Al$_{3}$Sc (space group Pm$\bar{3}$m, No. 221) (Cu3Au-type (L1_2), tensile loading in the [100] direction, zero transverse and shear stresses) was studied in r²SCAN (remark: past the first instability in r2SCAN), where its ε$_{trans}$ (⊥ load, ⊥ [010]) at ε$_{axial}$ = +30% equals -3.3 %, its ε$_{trans}$ (⊥ load, ⊥ [010]) at ε$_{axial}$ = +32.5% equals -3.5 % and its ε$_{trans}$ (⊥ load, ⊥ [010]) at ε$_{axial}$ = +35% equals -3.8 %.
An ordered alloy formed by replacing 1 out of every 2 Al atoms with Y in AlN (space group P6$_{3}$mc, No. 186) (wurtzite-type, uncharged AlYN$_{2}$ cell in space group P3m1 with full (0001) monolayers of Y, [0001] tensile loading with all other stresses relaxed to zero) was studied in r²SCAN, where its ε$_{trans}$ (⊥ load, ⊥ [2$\bar{1}$$\bar{1}$0]) at ε$_{axial}$ = +1% equals -0.4 %, its ε$_{trans}$ (⊥ load, ⊥ [2$\bar{1}$$\bar{1}$0]) at ε$_{axial}$ = +2.5% equals -0.9 %, its ε$_{trans}$ (⊥ load, ⊥ [2$\bar{1}$$\bar{1}$0]) at ε$_{axial}$ = +5% equals -1.7 %, its ε$_{trans}$ (⊥ load, ⊥ [2$\bar{1}$$\bar{1}$0]) at ε$_{axial}$ = +7.5% equals -2.3 %, its ε$_{trans}$ (⊥ load, ⊥ [2$\bar{1}$$\bar{1}$0]) at ε$_{axial}$ = +10% equals -2.9 % and its ε$_{trans}$ (⊥ load, ⊥ [2$\bar{1}$$\bar{1}$0]) at ε$_{axial}$ = +12.5% equals -3.3 %.
GaN (space group P6$_{3}$mc, No. 186) (WZ, [2$\bar{1}$$\bar{1}$0] compression, other σ$_{ij}$ = 0) was studied in r²SCAN (remark: past the first instability in r2SCAN), where its transverse strain along [0001] at 26.8% compressive strain equals 4.7 % and its transverse strain along [0001] at 27.4% compressive strain equals 5.4 %.
SiC (space group P6$_{3}$mc, No. 186) (4H structure, tensile strain applied along [10$\bar{1}$0], other strain components free to relax) was studied in r²SCAN, where its [$\bar{1}$2$\bar{1}$0] lateral strain at a longitudinal tensile strain of 1% equals -0.2 %, its [$\bar{1}$2$\bar{1}$0] lateral strain at a longitudinal tensile strain of 2.5% equals -0.4 %, its [$\bar{1}$2$\bar{1}$0] lateral strain at a longitudinal tensile strain of 5% equals -0.8 %, its [$\bar{1}$2$\bar{1}$0] lateral strain at a longitudinal tensile strain of 7.5% equals -1.0 %, its [$\bar{1}$2$\bar{1}$0] lateral strain at a longitudinal tensile strain of 10% equals -1.2 % and its [$\bar{1}$2$\bar{1}$0] lateral strain at a longitudinal tensile strain of 12.5% equals -1.3 %.